| Crystal | Case | Method | Remark | Result |
|---|---|---|---|---|
| clean W(110) | ordered monolayer of the phosphonic acid C12H11O3P (R-PO(OH)2 → RPO3H* + ½ H2, R = biphenyl-4-yl), 4.04 molecules per nm², 2 per cell | r2SCAN+rVV10 on rev-vdW-DF2 geometries | not checked against measurements | grafting energy per molecule from the vapour onto the ungrafted surface (favourable when negative) -3.60 eV; work function of the surface without the monolayer 5.02 eV |
| pristine α-Al₂O₃(0001) | ordered monolayer of the carboxylic acid C19H38O2 (R-COOH → RCOO* + H*, R = octadecyl, H* on a surface anion), 5.11 molecules per nm², 1 per cell | optB88-vdW on rev-vdW-DF2 geometries | not checked against measurements | grafting energy per molecule from the vapour onto the ungrafted surface (favourable when negative) -4.27 eV |
| bare m-HfO₂(1̄11) surface | ordered monolayer of the sulfonic acid C10H5F17O3S (R-SO3H → RSO3* + H*, R = 1H,1H,2H,2H-perfluorodecyl, H* on a surface anion), 2.29 molecules per nm², 1 per cell | rev-vdW-DF2 | not checked against measurements | grafting energy per molecule from the vapour onto the ungrafted surface (favourable when negative) -3.73 eV; energy change per unit area on reaction of the gas with the uncoated surface (negative if energy is released) -8.5 eV/nm² |
| clean Cu(111) | ordered monolayer of the sulfonic acid C6H6O3S (R-SO3H → RSO3* + ½ H2, R = phenyl), 4.55 molecules per nm², 2 per cell | optB88-vdW on rev-vdW-DF2 geometries | not checked against measurements | grafting energy per molecule from the vapour onto the ungrafted surface (favourable when negative) -1.52 eV |
| unmodified Cu₂O (111) surface | ordered monolayer of the phosphonic acid C18H39O3P (R-PO(OH)2 → RPO3H* + H*, R = octadecyl, H* on a surface anion), 4.84 molecules per nm², 3 per cell | rev-vdW-DF2 | not checked against measurements; a non-stoichiometric surface may be more stable; not every molecule is bonded to the surface; protons moved, so the layer isn't quite the equation's product; includes a rearrangement of the surface | grafting energy per molecule from the vapour onto the ungrafted surface (favourable when negative) -3.38 eV; energy change per unit area on reaction of the gas with the uncoated surface (negative if energy is released) -16.3 eV/nm² |
| unmodified TiN (100) surface | ordered monolayer of the alkyne C6H10 (R-C≡CH → RCC* + ½ H2, R = butyl), 4.48 molecules per nm², 2 per cell | rev-vdW-DF2 | not checked against measurements | grafting energy per molecule from the vapour onto the ungrafted surface (favourable when negative) -0.56 eV; energy change per unit area on reaction of the gas with the uncoated surface (negative if energy is released) -2.5 eV/nm²; work function of the surface without the monolayer 3.19 eV |
| clean Au(111) | ordered monolayer of the phosphonic acid C4H11O3P (R-PO(OH)2 → RPO3H* + ½ H2, R = butyl), 3.43 molecules per nm², 1 per cell | rev-vdW-DF2 | not checked against measurements; without the herringbone reconstruction | grafting energy per molecule from the vapour onto the ungrafted surface (favourable when negative) -0.68 eV; energy change per unit area on reaction of the gas with the uncoated surface (negative if energy is released) -2.3 eV/nm²; work function of the surface without the monolayer 5.46 eV |
| clean Ru(0001) | ordered monolayer of the carboxylic acid C5H10O2 (R-COOH → RCOO* + ½ H2, R = butyl), 4.54 molecules per nm², 2 per cell | BEEF-vdW on rev-vdW-DF2 geometries | not checked against measurements | grafting energy per molecule from the vapour onto the ungrafted surface (favourable when negative) -1.25 eV; work function of the surface without the monolayer 5.23 eV |
| clean Mo(110) | ordered monolayer of the thiol C11H24S (R-SH → RS* + ½ H2, R = undecyl), 4.09 molecules per nm², 2 per cell | BEEF-vdW on rev-vdW-DF2 geometries | not checked against measurements | grafting energy per molecule from the vapour onto the ungrafted surface (favourable when negative) -2.87 eV; work function of the surface without the monolayer 4.80 eV |
| clean anatase TiO₂(101) surface | ordered monolayer of the carboxylic acid C13H26O2 (R-COOH → RCOO* + H*, R = dodecyl, H* on a surface anion), 2.58 molecules per nm², 1 per cell | optB88-vdW on rev-vdW-DF2 geometries | not checked against measurements | grafting energy per molecule from the vapour onto the ungrafted surface (favourable when negative) -2.68 eV |
| SiO₂(0001) (α-quartz, 9.7 geminal SiOH/nm²) | ordered monolayer of the silanetriol C10H7F17O3Si (O-H* + R-Si(OH)3 → O-Si(OH)2R* + H2O, R = 1H,1H,2H,2H-perfluorodecyl), 2.44 molecules per nm², 1 per cell | rev-vdW-DF2 | not checked against measurements; the silanes aren't cross-linked | grafting energy per molecule from the vapour onto the ungrafted surface (favourable when negative) -0.99 eV; energy change per unit area on reaction of the gas with the uncoated surface (negative if energy is released) -2.4 eV/nm² |
| Si(111), with one H on each top Si atom | ordered monolayer of the alkyne C6H10 (Si-H* + R-C≡CH → Si-CH=CHR*, R = butyl), 5.21 molecules per nm², 2 per cell | optB88-vdW on rev-vdW-DF2 geometries | not checked against measurements | grafting energy per molecule from the vapour onto the ungrafted surface (favourable when negative) -2.19 eV |
| bare Co(0001) | ordered monolayer of the sulfonic acid C8H18O3S (R-SO3H → RSO3* + ½ H2, R = octyl), 3.81 molecules per nm², 1 per cell | r2SCAN+rVV10 on rev-vdW-DF2 geometries | not checked against measurements | grafting energy per molecule from the vapour onto the ungrafted surface (favourable when negative) -1.98 eV; work function of the surface without the monolayer 5.11 eV |
| bare m-WO₃(001) surface | ordered monolayer of the amine C12H27N (R-NH2 → RNH2*, R = dodecyl), 3.69 molecules per nm², 2 per cell | rev-vdW-DF2 | not checked against measurements | grafting energy per molecule from the vapour onto the ungrafted surface (favourable when negative) -2.45 eV; energy change per unit area on reaction of the gas with the uncoated surface (negative if energy is released) -9.0 eV/nm² |
| bare wurtzite ZnO(10-10) | ordered monolayer of the thiol C4H10S (R-SH → RS* + H*, R = butyl, H* on a surface anion), 2.98 molecules per nm², 1 per cell | rev-vdW-DF2 | not checked against measurements | grafting energy per molecule from the vapour onto the ungrafted surface (favourable when negative) -2.14 eV; energy change per unit area on reaction of the gas with the uncoated surface (negative if energy is released) -6.4 eV/nm² |
| bare Ir(111) | ordered monolayer of the thiol C18H38S (R-SH → RS* + ½ H2, R = octadecyl), 5.24 molecules per nm², 1 per cell | BEEF-vdW on rev-vdW-DF2 geometries | not checked against measurements; a thicker slab probably binds a little more strongly | grafting energy per molecule from the vapour onto the ungrafted surface (favourable when negative) -2.49 eV |